Computed values

Task: estimate the r2SCAN+rVV10 result for 2H-PbI2 (#164).
Answer: magnetization M 0.00 Bohr magnetons per atom